First-principles data

Crystal; Space group; Case; Method; Remark; Ionization potential [eV]
monoclinic InRhBr6 (indium rhodium bromide); C2; ultrathin sheet, 2-layer-thick film; vdW-DF-cx; -; 6.40
orthorhombic In2AlP3 (indium aluminum phosphide); Cmc2_1; (110) slab, d_slab = 4.0 Å; PBEsol; -; 5.71
Ga5NPAs3; Imm2; (010) surface, 7.6 Å film; HSE06; -; 5.18
monoclinic ordered Mg0.2Cd0.8Se0.2Te0.8; Cm; (010) slab, d_slab = 9.1 Å; LDA; -; 5.68
monoclinic TlInSe (thallium indium selenide); C2/m; (100) slab, d_slab = 10.8 Å; HSE06; -; 3.74
tetragonal Li2KSbSe4; I-42m; (100) slab, d_slab = 7.0 Å; HSE12; -; 6.59
orthorhombic ScInTe3 (scandium indium telluride); Cmc2_1; ultrathin sheet, 2-layer-thick film; r2SCAN+rVV10; -; 5.43
tetragonal NaTlO2 (sodium thallium oxide); I4_1/amd; (101) slab, d_slab = 8.5 Å; r2SCAN+D3(BJ); -; 4.89
SnTeS4; -; Ta substituting for Sn in a sheet, 1 in 12; HISS; -; 6.07
monoclinic zirconium(IV) oxide; P2_1/c; (001) slab, d_slab = 5.2 Å; HSE06@PBE; -; 8.31
hexagonal MgCuP (magnesium copper phosphide); P6_3mc; (11-20) slab, d_slab = 7.9 Å; HSE12s; -; 4.57
rhombohedral Sn2HfS3Se3; R3; ultrathin sheet, 2-layer-thick film; HSE06+D3; doubtful; 6.52
orthorhombic dilithium peroxide; Pnma; (001) slab, d_slab = 9.2 Å; PBEsol; -; 3.87
orthorhombic Na2PtSe2 (sodium platinum selenide); Cmc2_1; (100) slab, d_slab = 3.7 Å; HISS; -; 4.85
tetragonal Ga2BAs3; I-4m2; (100) slab, d_slab = 3.8 Å; LDA; -; 5.07
orthorhombic CaCs2ClI3; Immm; (100) slab, d_slab = 10.7 Å; PBEsol; -; 5.45